* Zr on Mo's site beside an adatom of H in free-standing monolayer 2H-MoTe2: r2SCAN+rVV10 favored charge state with the Fermi energy at the gap centre -1 e
* N adsorbed on free-standing single-layer GaS: dielectric-dependent range-separated hybrid r2SCAN favored charge state with the Fermi energy at the gap centre 0.00 e, q_max (stable charge states) 1 e, minimum stable defect charge q_min -1 e
* one Ni adatom on the Se-terminated face of free-standing Janus WSSe monolayer (2H phase): dielectric-dependent range-separated hybrid r2SCAN favored charge state with the Fermi energy at the gap centre 0.00 e, q_max (stable charge states) 1 e, minimum stable defect charge q_min 0.00 e
* an adatom of H on free-standing monolayer WSe2 (2H) under 2% biaxial compression: r2SCAN+rVV10 favored charge state with the Fermi energy at the gap centre 0.00 e